NaBiS$_2$ in C2/m, #12; r2SCAN+rVV10; compression modulus 51 GPa
Sr$_9$Bi$_2$Te$_6$ in P$\bar{3}$m1, #164; r2SCAN+rVV10; compression modulus 32 GPa
La$_2$Th in R$\bar{3}$m, #166, treated as non-magnetic; r2SCAN+rVV10; compression modulus 34 GPa
Na$_2$SeS$_4$ in P2$_1$/c, #14; r2SCAN+rVV10; compression modulus 18 GPa
1T'-TaTe$_2$ in C2/m, #12; r2SCAN+D4; compression modulus 37 GPa
Bi$_2$Zn$_2$Sb$_4$Te$_4$Se$_3$S$_4$ in P$\bar{3}$m1, #164; r2SCAN+rVV10; compression modulus 36 GPa
SrTi$_3$SiN$_2$ in P4/nmm, #129; r2SCAN; compression modulus 75 GPa
ZnSi4N4 in P21/c; r2SCAN; compression modulus 87 GPa